Calculated properties

Formula & Space group & Case & Theory & Remark & Result \\
\hline
Ru(0001) with a quarter monolayer of atomic oxygen adsorbed at hcp hollows in a (2×2) arrangement & - & F atom (bonded to Ti, and to Ru of the surface; one of 2 alike) of intact adsorbed TiF4, adsorbed at a surface density of 0.99 × 10¹⁴ per cm² & RPBE ΔSCF on r²SCAN+rVV10 geometries & not checked against measurements; a bond of the surface opens & F 1s BE shift (after adding the work function of the surface without adsorbates, reference: F attached to Ti in TiF4 vapor) -3.93 eV \\
4H-silicon carbide & P63mc & pair made of substitutional beryllium on the silicon site and substitutional fluorine on the carbon site, 4H polytype, charge -1, on the C site with 4 Si at 1.89 Å and the Si site with 4 C at 1.89 to 1.90 Å, atom: F with 1 Si at 1.67 Å and 1 Be at 1.93 Å, part of the defect & r²SCAN ΔSCF & such values missed their lab check, which had only other elements & ΔEB(F 1s) relative to F_C (q = +1) -1.81 eV; F 1s BE shift due to initial-state effects, relative to the F-on-C defect at q = +1 -1.88 eV; final-state screening term in ΔEB(F 1s) relative to F_C(q = +1) 0.07 eV \\